Computed values

r2SCAN+rVV10 gives HfO₂ (polar orthorhombic, No. 29) doped with Mg and W on 3.12% and 3.12% of the cation sites respectively (σ = 0, Hf₃₀MgWO₆₄ SQS (one configuration), monodomain, direction 1 = longest axis, direction 3 = +P defined from the fluorite structure) (remark: not checked against measurements) a C44 of 94 GPa, a C55 of 94 GPa and a C66 of 134 GPa.
DFT-HSE06 gives HfO₂ (polar orthorhombic, No. 29) doped with La and V on 3.12% and 3.12% of the cation sites respectively (σ = 0, Hf₃₀LaVO₆₄ SQS (one configuration), monodomain, direction 1 = longest axis, direction 3 = +P defined from the fluorite structure) (remark: not checked against measurements) a C44 of 87 GPa, a C55 of 62 GPa and a C66 of 111 GPa.
r2SCAN+rVV10 predicts that o-HfO₂ (Pca2_1) anion-doped with S on 3.12% of the anion sublattice (fully relaxed Hf₃₂O₆₂S₂ supercell, single-domain, x_1 along the long axis and x_3 along P, with P referenced to fluorite) (remark: not checked against measurements) has a C44 of 85 GPa, a C55 of 98 GPa and a C66 of 138 GPa.
r2SCAN+rVV10 gives HfO₂ (polar orthorhombic, No. 29) doped with Sc and Mo on 6.25% and 3.12% of the cation sites respectively (σ = 0, Hf₂₉Sc₂MoO₆₄ SQS (one configuration), monodomain, direction 1 = longest axis, direction 3 = +P defined from the fluorite structure) (remark: not checked against measurements) a C44 of 95 GPa, a C55 of 94 GPa and a C66 of 135 GPa.
DFT (LDA) gives HfO₂ (polar orthorhombic, No. 29) doped with Y and Mo on 12.5% and 6.25% of the cation sites respectively (σ = 0, Hf₂₆Y₄Mo₂O₆₄ SQS (one configuration), monodomain, direction 1 = longest axis, direction 3 = +P defined from the fluorite structure) (remark: not checked against measurements) a C44 of 87 GPa, a C55 of 83 GPa and a C66 of 120 GPa.
DFT-HSE06 predicts that Al,Ti-codoped polar orthorhombic (Pca2_1) Hf₀.₅Zr₀.₅O₂ with Al on 6.25% and Ti on 3.12% of the cation sites and compensating vacancies on 1.56% of the O sites (σ = 0, Zr₁₅Hf₁₄Al₂TiO₆₃ SQS (one configuration), monodomain, direction 1 = longest axis, direction 3 = +P defined from the fluorite structure) (remark: not checked against measurements) has a C44 of 74 GPa, a C55 of 42 GPa and a C66 of 93 GPa.
DFT-PBEsol predicts that polar orthorhombic (Pca21) HfO2 with Sr on 6.25% of the cation sites and Ta on 12.5% of the cation sites (stress-free, one quasi-random Hf26Ta4Sr2O64 cell, single domain, axis 1 the long one and 3 along the polarization as counted from fluorite) (remark: not checked against measurements) has a C44 of 81 GPa, a C55 of 76 GPa and a C66 of 113 GPa.